DFT results

CrSn3Ge3Te7 (space group R3) by DFT (r2SCAN) -> formation energy -0.13 eV/atom
Se₃Si₂Te (space group P4₂nm) by hybrid DFT (HSE06) -> calculated least direct gap 1.45 eV
SrAl2S4 (space group C2/c) by hybrid DFT (HSE06) -> calculated least direct gap 4.33 eV
double perovskite Ba₂MoNiO₆ by r2SCAN+U -> bulk modulus 144 GPa
Ga₁₅MnO₄₈Y₁₆ (space group P1̄) by r2SCANh (remark: the magnetic order is undecided) -> net magnetic moment 0.05 μB/atom
C₉F₂KSc₄Zr₆ (space group R3̄m) by r2SCAN+rVV10 -> volume 13.3 Å³/atom
GeRe₂W (space group Fm3̄m) by DFT (r2SCAN) -> density 17.65 g/cm³, energy above competing phases 249 meV/atom, cohesive energy 6.49 eV/atom, states at Fermi level 0.47 per eV per atom
B₃Co₂NiTaW₂ (space group P2₁/c), (100) facet, spin-paired calculation by DFT (r2SCAN) -> surface energy 3.25 J/m2
CaGaLaO₄ (space group Pnma) by hybrid DFT (HSE06) -> calculated band gap 5.15 eV
Ag₇F₃₂GdO₈V₈ (space group P1) by DFT (r2SCAN) -> density 4.72 g/cm³, energy above competing phases 22 meV/atom, cohesive energy 4.63 eV/atom
AgKLiS₄Sb (space group P3₁), (101̄2) facet by r2SCAN+rVV10 (remark: perhaps lowered by a distortion) -> surface energy 0.44 J/m2
Pd8Te (space group I4/mmm) by DFT (r2SCAN) -> formation energy -0.13 eV/atom
Ca3PtO6 (space group R-3), neutral O vacancy, O-rich by DFT (r2SCAN) -> formation energy 1.56 eV
BLaO₃ (space group C2/c) by DFT (r2SCAN) -> shear modulus 75 GPa, Young's modulus 193 GPa
Al₂Li₂O₁₆TeW₃ (space group P1) by DFT (r2SCAN) -> bulk modulus 136 GPa
BN₃Sn₃ (space group P6₃/m) by DFT (r2SCAN) -> electronic permittivity by r2SCAN 18.30